Computed values

According to r²SCAN, TaRb₃O₄ in Pnma, #62 has a bulk modulus B_0 of 28 GPa.

At the r²SCAN level, BaPd6O8 in Fm-3m shows a bulk modulus B_0 of 139 GPa.

According to r²SCAN, Fe₂Mn₆V₇ in P4/mmm, #123 has a bulk modulus B_0 of 99 GPa.

At the r²SCAN level, ThYSi₂ in C2/c, #15 shows a bulk modulus B_0 of 94 GPa.

According to r2SCAN+rVV10, CuSbS₃ in R-3, #148 has a bulk modulus B_0 of 45 GPa.

According to r2SCAN+rVV10, CsRbSc2O4 in P-6m2 has a bulk modulus B_0 of 108 GPa.

According to r²SCAN, HfZn₄Te₆ in P-3m1, #164 has a bulk modulus B_0 of 24 GPa.

According to r2SCAN+rVV10, CuIn2Al2F15 in P21/c has a bulk modulus B_0 of 40 GPa.

According to r²SCAN, Nb₁₈N₁₉ in C2, #5 has a bulk modulus B_0 of 311 GPa.

According to r²SCAN, LuO₂H in I4/m, #87 has a bulk modulus B_0 of 74 GPa.

At the r²SCAN level, MnCo2Sn3 in Cmmm shows a bulk modulus B_0 of 99 GPa.

According to r²SCAN, Ag₈Pt₁₉Ni₈Mg in P-3m1, #164 has a bulk modulus B_0 of 190 GPa.

At the r²SCAN level, In₃Ni in Pnma, #62 shows a bulk modulus B_0 of 77 GPa.

At the r²SCAN level, Hf₂MgLiB₅ in R-3m, #166 shows a bulk modulus B_0 of 94 GPa.

At the r2SCAN+rVV10 level, Zn₃SrS₄ in I-42m, #121 shows a bulk modulus B_0 of 54 GPa.

According to r²SCAN, Zr3Ni in Pnma has a bulk modulus B_0 of 100 GPa.